First-principles data

## I2 adsorbate on γ-phase TiAl(110) with Al termination
RPBE//rev-vdW-DF2 results
remark: the same calculation in rev-vdW-DF2 missed its lab check
adsorption energy (negative values indicate binding): -0.90 eV
energy of formation from HI(g) and H2(g): -0.83 eV

## W(110) with 3.5 I/nm² on the terrace, etch step *WI + *I → WI2(g) (the W is an adatom, and takes I from the terrace), 1.13 nm² cell
r2SCAN+rVV10 results
remark: not checked against measurements; another form of the site takes a further ligand with no barrier
energy change of the surface reaction up to the adsorbed products, without desorption: 0.02 eV
ΔE_rxn with the product adsorbed in its lowest-energy form found: -0.17 eV

## gaseous FeCpMe(CO)⁺, quartet, cation of: carbonyl(cyclopentadienyl)(methyl)iron
ωB97X-D3(BJ) results
remark: a ground state's spin is unsure
Hirshfeld spin population ρs(CH₃): -0.04
Hirshfeld spin density on the CO ligand: 0.03

## the gas-phase dissociation Te(tBu) → Te + tBu
PBE0-D3(BJ)//ωB97X-D3(BJ) results
remark: not checked against measurements
0 K bond dissociation energy: 1.95 eV

## amorphous ternary oxide containing indium and gallium in a mole ratio of 3 to 1, O atom (bonded to 1 In and 2 Ga; 2.84 Å from the defect) at an O vacancy (charge 0; the missing O was bonded to 2 In and 1 Ga; nearest metals Ga at 1.6 Å, In at 2.0 Å, In at 2.2 Å, Ga at 3.0 Å and In at 3.5 Å)
r2SCAN results
remark: such values missed their lab check; a learned potential made the glass
¹⁷O NMR quadrupolar coupling parameter C_Q: 6.40 MHz
η (EFG): 0.33

## Ta4N3 [I4/mmm, No. 139], W solute, an ordered alloy, rich limits set by the pure elements or spontaneous vacancies, ignoring other compounds
optB86b-vdW on r2SCAN geometries results
remark: the same calculation in r2SCAN missed its lab check; this route is in doubt
Q (V_Ta mechanism, equilibrium, Ta-rich, from the most stable site): 4.65 eV
activation energy for Ta-vacancy-mediated diffusion at equilibrium under N-rich conditions, referenced to the most stable site: 3.85 eV

## a-InGaZnO4 (cooling rate 270 K/ps), In atom (neighbours O at 2.12, 2.21, 2.22, 2.25 and 2.46 Å; H at 1.79 Å; nearest metal Ga at 3.09 Å; 1.79 Å from the defect) at an O vacancy holding two H (charge 0; as two H on metals; the missing O was bonded to 2 In, 1 Ga and 1 Zn; nearest metals Ga at 1.8 Å, In at 2.2 Å, In at 2.3 Å, Zn at 2.3 Å and In at 3.6 Å)
HSE06 on r2SCAN geometries results
remark: such values missed their lab check, which had only other elements; a learned potential made the glass
C_Q(¹¹⁵In): -364 MHz
η (EFG): 0.40

## 4H-SiC [P63mc, No. 186], Al_Si-V_C, 4H polytype, charge 0, spin 1/2, on the hexagonal site of C and the quasi-cubic site of Si, about Cs symmetry, nucleus: Si with 4 C at 1.88 to 1.89 Å, 3.04 Å from the atom with the most spin, mean of 2 alike
HSE06 results
remark: the isotropic part lacks core polarization
eigenvalue of A(²⁹Si) closest to zero: -19.6 MHz
intermediate-magnitude principal value of the ²⁹Si hyperfine tensor: -20.1 MHz
largest-magnitude principal component of A(²⁹Si): -25.6 MHz

## Ge(100)(2×1) with two H atoms per dimer (one on each Ge), etch step (*Ge)2(*GeH)GeH + HBr(g) → (*Ge)2(*GeH)GeBr + H2(g) (HBr replacing H), 1.28 nm² cell
r2SCAN+rVV10 results
Ge-Br distance at the transition state (a bond that the reaction forms): 3.07 Å
H-H distance at the transition state (a bond that the reaction forms): 0.82 Å
bromine–hydrogen separation in the transition state for the bond that breaks: 2.11 angstrom
germanium–hydrogen separation in the transition state for the bond that breaks: 1.96 angstrom
lower limit of the transition-state imaginary vibrational frequency: 580 cm^-1

## HNMe2 adsorbed on hydroxylated anatase TiO2(001), with 4.7 terminal OH per nm², coverage 0.78 per nm², reacted: C2H8N (with H from the surface, unbound)
HSE06-D3//r2SCAN+rVV10 results
remark: not checked against measurements; the real surface's reconstruction is left out; other products may be lower
energy of reactive adsorption from the gas phase, negative for exothermic adsorption: -1.37 eV

## SiH2OH(ads) → SiHOH(ads) + H(ads) on the Ru(0001) surface
harmonic transition-state theory on r2SCAN+rVV10//rev-vdW-DF2 results
remark: the same calculation in rev-vdW-DF2 missed its lab check on barriers; a bond is so stretched that an adsorbate may be little more than its pieces
base-10 logarithm of the forward reaction rate constant in s⁻¹ at 200 °C: 13.0
base-10 logarithm of the forward reaction rate constant in s⁻¹ at 300 °C: 13.0
base-10 logarithm of the forward reaction rate constant in s⁻¹ at 400 °C: 13.0
log10 of the reverse reaction rate per site in s⁻¹ at unit coverages and 300 °C: 10.0

## (100) face of Si0.5Ge0.5 with a dimer reconstruction of 2×1 periodicity and one chemisorbed chlorine per dimer atom, recoil ejection of Cl from the surface, kick along the outward normal to the Cl atom, which has 1 Cl-Si bond to the surface and lies 0.11 Å below the highest atom, 1.22 nm² cell at 0 K, one trajectory after a recoil of 5.278 eV
r2SCAN molecular dynamics results
surface-normal KE of Cl (t = 10.02 fs): 4.24 eV
surface-normal KE of Cl (t = 22.23 fs): 2.79 eV
surface-normal KE of Cl (t = 37.58 fs): 1.62 eV
surface-normal KE of Cl (t = 58.19 fs): 0.82 eV
surface-normal KE of Cl (t = 82.04 fs): 0.50 eV

## aqueous-phase [Si(C2H3NO2)(OH)3]−, trigonal bipyramidal, singlet, ligand bound by 1 O on N and 1 carbonyl O; ligand, in any protonation state: acetohydroxamate
B3LYP-D4/C-PCM with no outer waters results
highest harmonic frequency: 3825 cm^-1

## aqueous cleavage of the Si-Si bond of SiH2-SiH2 in the ring SiH2(SiH2)4 (a cluster model of amorphous silicon) by F⁻, 3 further explicit waters, etchant at 1 mol/L, associative path
r2SCAN-D4/SMD//B3LYP-D4 results
remark: this method missed its lab check
Gibbs energy change ΔG for forming the prereaction complex from the separated reactants at 25 °C: 17.3 kJ mol⁻¹
G_rel of the 1st TS (forming Si–F bond, 25 °C, zero at separated reactants): 54.5 kJ mol⁻¹
free energy of intermediate 1 (adduct) at 25 °C with respect to the separated reactants: 49.3 kJ mol⁻¹
Gibbs free energy of the second intermediate (bond cleaved, new group on the central atom) relative to the separated reactants at 25 °C: 76.0 kJ mol⁻¹
free-energy change for forming the third intermediate (cleaved bond, new group at the reaction centre) from the separated reactants at 25 °C: 72.2 kJ mol⁻¹
free energy of the H-transfer transition state TS4 relative to the isolated reactants at 25 °C: 77.4 kJ mol⁻¹

## aqueous cleavage of the Ge-O bond of GeH2(SiH3)-OH (a cluster model of SiGe) by OH⁻, 3 further explicit waters, etchant at 1 mol/L, associative path
ωB97M-V/C-PCM//B3LYP-D4 results
remark: this method missed its lab check
Gibbs energy change ΔG for forming the prereaction complex from the separated reactants at 25 °C: 9.3 kJ mol⁻¹
Gibbs free energy of the first transition state (Ge-O bond formation and H transfer) relative to the separated reactants at 25 °C: 35.6 kJ mol⁻¹
free energy of the adduct intermediate relative to the isolated reactants at 25 °C: 24.4 kJ mol⁻¹
free-energy change from the separated reactants to the second transition state (Ge–O bond scission accompanied by hydrogen transfer) at 25 °C: 35.0 kJ mol⁻¹
Gibbs energy ΔG of the post-reactive complex relative to the reactants at infinite separation (25 °C): 10.5 kJ mol⁻¹

## diamond cubic Si [Fd-3m], C on Si's site next to In on Si's site, charge -1, C3v symmetry, local vibrational mode: the highest of 2, 2-fold degenerate
HSE06 at r2SCAN's lattice results
harmonic vibrational frequency (64-site supercell, single k-point): 681 cm^-1

## zinc-blende AlAs [F-43m], interstitial Ru
r2SCAN with HSE06 band edges results
remark: a lower state may be missing
ZPL energy for electron capture by the +1 charge state: 1.05 eV
relaxation energy E_rel (electron capture, initial charge +1): 0.22 eV
average phonon energy for electron capture in charge state +1: 32 meV
lower-bound estimate of the Huang–Rhys parameter S for electron trapping in charge state +1: 7.0
classical CC-diagram barrier to nonradiative electron trapping by a defect of charge +1: 0.76 eV
emission bandwidth at room temperature for electron capture by a center of charge +1: 0.27 eV

## Cl_O in amorphous In-Ga oxide (In:Ga = 2:1), at an O site originally bonded to Ga at 1.85 Å, Ga at 1.87 Å, In at 2.30 Å
HSE06 (relaxed in HSE06) results
remark: a learned potential made the glass; not checked against measurements; one site in one model; may include the glass's own relaxation; includes a lasting rearrangement of the glass; the glass itself moved as HSE06 relaxed it
E_CBM - E(-/+): -0.77 eV

## an adlayer of C2H5 on Al-terminated RuAl(100), 1.07 nm² cell
rev-vdW-DF2 results
electron work function at a surface coverage of 8.4 nm⁻²: 4.68 eV
Δq_Bader per adsorbate (mean, negative for electron gain) at 8.4 nm⁻²: -0.71 e
electron work function at a surface coverage of 9.3 nm⁻²: 4.73 eV
Δq_Bader per adsorbate (mean, negative for electron gain) at 9.3 nm⁻²: -0.71 e

## Ag at the bcc-Mo Σ17 (530)[001] symmetric tilt grain boundary, one solute atom per 0.87 nm²
PBEsol results
remark: the same calculation in r2SCAN missed its lab check
impurity segregation energy from substitutional solution in bulk molybdenum, energetically most favourable site (negative if bound): -0.83 eV

## isolated system of one neutral sodium atom and one neutral tin atom, lowest electronic state found, relative to the separate atoms
scalar-relativistic MP2 results
remark: not checked against measurements
V(r = 1.2 Å): 40.15 eV
V(r = 1.3 Å): 26.63 eV
V(r = 1.4 Å): 18.06 eV
V(r = 1.5 Å): 12.45 eV
V(r = 1.6 Å): 8.638 eV
V(r = 1.8 Å): 3.986 eV

## hydroxylated m-ZrO2(-111) at a bridging OH coverage of 4.5 nm⁻², surface Zr atom (bonded to 6 O, and to Cl of the adsorbate; 1.6 Å below the adsorbate-free surface's top heavy atom; one of 2 alike) beside reacted Si(nPr)Cl3 (split into C3H7Cl2Si (on O and Zr) and Cl (on Zr)), coverage 0.75 per nm²
r2SCAN on r2SCAN+rVV10 geometries results
remark: other products may be lower
Bader charge on Zr in the ground state: 2.62 e
Bader charge of Zr with the core hole (hole charge included): 2.67 e
initial-state Zr 3d5/2 CLS range over like atoms (max − min): 0.33 eV

## adsorbed CoCl on Al/Co-terminated CoAl(110)
rev-vdW-DF2 results
remark: the program warned about an electronic state
adsorbate net charge from Bader charge analysis: -0.54 e
work function shift on adsorption at 1 adsorbate per 0.91 nm²: 0.77 eV
highest harmonic vibrational frequency of the adsorbate: 434 cm^-1

## rutile GeO2 [P42/mnm], vacancy of Ge, charge -2, spin 1, about Ci symmetry
r2SCAN on HSE06 geometries results
net unpaired spin on all germanium atoms combined: -0.04 electrons
net unpaired spin on all oxygen atoms combined: 2.04 electrons